Computed values

At the r²SCAN level, the (111) face of vacancy-ordered double perovskite Rb<sub>2</sub>TeCl<sub>6</sub> (film 6.1 angstroms in thickness) (remark: doubtful: it includes the strain energy of another functional's geometry) shows a surface energy of 0.1 J/m².
At the PET-OMAD-S (machine-learned potential) level, the (010) face of V<sub>2</sub>O<sub>5</sub> [No. 59] (film 11.6 angstroms in thickness) shows a surface energy of 0.7 J/m².